DFT results

Sr2AuBiO6 (space group C2/m), -0.8% biaxial strain in the (010) plane by HSE06 -> calculated VBM–CBM gap 2.97 eV
tetragonal yttrium orthoniobate, (001) plane strained biaxially by +0.8% by r2SCAN-L -> E_strained − E_unstrained 1.329 meV per atom, avg. in-plane stress (+ = tension) 2.577 GPa
beta-gold monoselenide, uniaxial ε_[001] = +1.5%, ε_⊥ = 0 by rVV10 -> DOS within ~0.2 eV of E_F 0.127 states/eV per atom, E_strained − E_unstrained 0.952 meV per atom, uniaxial stress (tension positive) 0.828 GPa
monoclinic AlScN2 (space group No. 12), (100) biaxial strain, ε_∥ = +3%, ε_⊥ = 0 by RS-DDH -> calculated direct gap E_g,dir 2.412 eV
tetragonal AuAg (space group No. 129) by LDA -> formation energy from the elements -0.03 eV per atom; vs lab value: Ag0.5Au0.5 (alloy, Fm-3m): formation enthalpy = -0.95 kcal/mol (solid solution)
rhombohedral B4P2AsSb (space group No. 160) by PET-OMat-S (machine-learned potential) -> elastic stiffness coefficient c44 104.5 GPa, ν_VRH 0.163, empirically predicted hardness H_V 16.92 GPa, longitudinal sound speed in the polycrystalline material 7.864 km/s, polycrystalline transverse sound velocity 4.989 km/s, Θ_D (elastic) 679.1 K
CaYAgSSe2 (space group Cmcm) by PBEsol -> static relative permittivity 20.5
tetragonal Y3RhZn2 (space group No. 123) by HSE06 (remark: without LO-TO splitting) -> highest phonon wavenumber at q = 0 (without LO–TO splitting) 178 cm⁻¹
trigonal Y3SbTe2 (space group No. 164) by optB86b-vdW -> DOS within ~0.2 eV of E_F 0.498 states/eV per atom
monoclinic ReMo2S5Te (space group No. 8) by rVV10 -> K_0 49 GPa
rhombohedral Ta2Ti3Mn (space group No. 166) by PBEsol -> V/N 15.5 Å3/atom
tetragonal Y3ScPt4 (space group No. 123) by LDA (VWN) (remark: doubtful) -> DOS within ~0.2 eV of E_F 0.521 states/eV per atom
tetragonal HfTiSi2O8 (space group No. 119) by HSE06 -> formation energy from the elements -3.16 eV per atom
orthorhombic Pt3Au (space group No. 65) by r2SCAN -> unit-cell parameter a 5.632 Å, lattice parameter b 8.034 Å, unit cell dimension c 2.791 Å, calculated density 20.57 g/cm3, average nearest-neighbor distance ⟨d_NN⟩ 2.791 Å
tetragonal FeNi2Cu (space group No. 123), at the lattice parameters of FePd2Cu by PBEsol -> calculated VBM–CBM gap 0.00 eV
tetragonal CdSc2InN (space group No. 123) by MACE-MPA-0 (machine-learned potential) -> K_0 86 GPa